According to r2SCAN+rVV10, R-3m PtCoO2(0001) on P63/mmc K3P(0001) (remark: this method failed a lab check: work of separation) has a work of separation of 2.21 J/m². According to r2SCAN+rVV10, Fm-3m Co2MnGe(100) on Pbca PdS2(001) (remark: this method failed a lab check: work of separation) has a work of separation of 2.21 J/m². According to r2SCAN+rVV10, cubic GaN(110) on a tetragonal BaTiO3(110) substrate has a work of separation of 1.31 J/m², a shortest distance across of 1.91 Å and an interface dipole of 1.42 eV. At the r2SCAN+rVV10 level, α-Pt2Si(112) on a hexagonal Ru(10-10) substrate, coincidence cell 3 shows a work of separation of 4.77 J/m², a shortest distance across of 2.38 Å and a contact potential of 0.444 eV. At the r2SCAN+rVV10 level, AlB2-type ThNi2(10-11) on a cubic GaN(110) substrate (remark: this method failed a lab check: work of separation) shows a work of separation of 2.59 J/m². At the r2SCAN+rVV10 level, WC-type MoP(10-10) on a tetragonal CdSnP2(110) substrate (remark: this method failed a lab check: work of separation) shows a work of separation of 1.09 J/m². According to r2SCAN+rVV10, cubic ScAs(100) on a cubic GaP(100) substrate (remark: this method failed a lab check: work of separation) has a work of separation of 1.40 J/m². At the r2SCAN+rVV10 level, hexagonal Zr(0001) on a fcc Cu(111) substrate, coincidence cell 2 shows a work of separation of 3.69 J/m², a shortest distance across of 2.58 Å and a contact potential of -0.603 eV. According to r2SCAN+rVV10, the Mo(110)/W-terminated WC(0001) interface has a work of separation of 6.15 J/m², a work of adhesion (at most twice the metal's surface energy) of 6.15 J/m², a contact angle of 34.5 degrees and a spacing of 2.33 Å. At the r2SCAN+rVV10 level, cubic Co2MnSi(110) on a CsCl-type ThTe(110) substrate, coincidence cell 2 shows a work of separation of 2.44 J/m², a shortest distance across of 2.70 Å and a contact potential of 2.17 eV. At the r2SCAN+rVV10 level, cubic BaZrO3(100) on a tetragonal ZnGa2Te4(100) substrate shows a work of separation of 0.300 J/m², a shortest distance across of 2.89 Å and an interface dipole of -1.13 eV. At the r2SCAN+rVV10 level, cubic RuSi(100) on a cubic BeS(100) substrate, coincidence cell 2 shows a work of separation of 1.91 J/m², a shortest distance across of 2.25 Å and an interface dipole of 0.600 eV. According to r2SCAN+rVV10, cubic ZnGa2O4(111) on a monoclinic InGa3N4(010) [wurtzite (11-20)] substrate has a work of separation of 2.03 J/m², a shortest distance across of 1.83 Å and an interface dipole of -0.959 eV. At the r2SCAN+rVV10 level, cubic BAs(110) on a tetragonal Cu2CdSiTe4(110) substrate shows a work of separation of 0.595 J/m², a shortest distance across of 2.12 Å and an interface dipole of 0.115 eV. According to r2SCAN+rVV10, B1 NaI(110) on a TiO2(110) [P42/mnm] substrate, coincidence cell 2 has a work of separation of 0.694 J/m², a shortest distance across of 2.20 Å and an interface dipole of -0.730 eV. At the r2SCAN+rVV10 level, monoclinic Ni3Sn4(20-1) on a hexagonal NbAu2(11-20) substrate shows a work of separation of 2.78 J/m², a shortest distance across of 2.54 Å and a contact potential of -0.748 eV.